First-principles data

trigonal Bi3Sb2Te (space group P-3m1); PET-OMat-S (machine-learned potential) (remark: doubtful: it relaxed to a cell whose proportions differ from the given one's by over 8%); bulk modulus K: 48 GPa
orthorhombic In2RhY (space group Cmcm), (100)-plane biaxial strain: +0.8%; PBEsol (remark: without LO-TO splitting); maximum zone-center phonon frequency (no LO-TO splitting): 183 cm-1
orthorhombic CoCuPt (space group Imm2); PBEsol; net magnetization: 0.72 μ_B/atom
hexagonal Cu4Si2Ti3 (space group P-62m); r²SCAN; calculated band gap: 0.00 eV
monoclinic S2Sb (space group C2/m), +1% biaxial strain in (001), no Poisson relaxation; PET-MAD-S 1.6+D3(BJ) (machine-learned potential); frequency of the lowest Γ-point optical mode (negative values denote imaginary frequencies): 48.24 cm-1
monoclinic In2Te (space group C2/m); HSE06; atomic volume: 31.6 Å³ per atom
LiTcCl6 (space group C2/m); rVV10; a-axis lattice constant: 6.100 Å; b-axis length: 10.33 Å; c-axis length: 6.038 Å; density: 2.962 g/cm3; average nearest-neighbour interatomic distance: 2.351 Å; β (conventional cell): 110.7 degrees
rhombohedral Ba2Si6Sr (space group R-3); HSE06 (remark: doubtful: it includes the strain energy of another functional's geometry); alloy formation enthalpy from the P-3m1 parent compounds BaSi2 and SrSi2: 3.273 meV atom⁻¹
rhombohedral As2In4NP (space group R3m); r2SCAN+SOC; atomic volume: 24.4 Å³ per atom
Cu3Rh2Pt (space group P3m1); SevenNet-l3i5 (machine-learned potential); bulk modulus K: 198 GPa
In5GaAsPSb4 (space group Cm), -0.5% uniaxial strain along [100]; PET-MAD-S 1.6 (machine-learned potential) (remark: without LO-TO splitting); maximum zone-center phonon frequency (no LO-TO splitting): 291 cm-1
orthorhombic barium disilicide (space group Pnma), (010)-plane biaxial strain: +1.6%; PBEsol; elastic strain energy: 2.682 meV atom⁻¹; mean in-plane normal stress in the tension-positive convention: 0.932 GPa
rhombohedral C5Mo2Si2Ti (space group R3m), (0001)-plane biaxial strain: +1%; PBEsol; frequency of the lowest Γ-point optical mode (negative values denote imaginary frequencies): 58.19 cm-1
HfZrMo2 (space group P4/mmm), on the lattice of HfTaMo2; r²SCAN; in-plane ρλ product: 4.287 10⁻¹⁶ Ω m²; (ρλ)_c: 4.194 10⁻¹⁶ Ω m²
rhombohedral BaO8S2Zn (space group R-3); RPA@r2SCAN; enthalpy of formation: -2.02 eV atom⁻¹
tetragonal Ag2CuIn (space group I4/mmm); PBEsol; calculated band gap: 0.00 eV